Q: What does GGA-PBE give for Hf2Au (I4/mmm) (remark: without LO-TO splitting)?
A: The top optical phonon is 167 cm-1.

Task: estimate the CHGNet 0.3.0 (machine-learned potential) result for orthorhombic Ba2MnVO6 (Pmm2, No. 25) (+3% biaxial strain in the (001) plane, other dimensions held).
Answer: energy relative to the unstrained cell 15.82 meV/atom and mean in-plane stress, positive in tension 5.740 GPa

Q: What does GGA-PBEsol give for hexagonal Hg3AsSe4I (P6_3mc, No. 186) (at 3 GPa)?
A: The volume is 26 Å³/atom.

Q: What does GGA-PBEsol give for monoclinic ordered LaTa0.5Nb0.5O4 (P2, No. 3) (+0.5% uniaxial strain along [001])?
A: The hole mass (harmonic mean over directions) is 1.884 m_e, the energy relative to the unstrained cell is 0.154 meV/atom and the uniaxial stress, positive in tension is 0.907 GPa.